When substitutional Sc on the Ga site adjacent to substitutional Mn on the Ga site in wurtzite GaN [P63mc] (charge +1, spin 3/2, about Cs symmetry, nucleus: Ga with 4 N at 1.92 to 1.97 Å, 3.24 Å from the atom with the most spin, mean of 2 alike) is calculated with DD-PBE0 on HSE06 geometries (remark: the isotropic part lacks core polarization), the isotropic ⁶⁹Ga hyperfine coupling a is 19.3 MHz and the axial ⁶⁹Ga hyperfine coupling b (A∥ = a + 2b) is 1.72 MHz.